Computed values

According to PBEsol, Hf$_2$Pd$_2$Au [Cmcm] has a volume per atom of 17.5 Å³ per atom.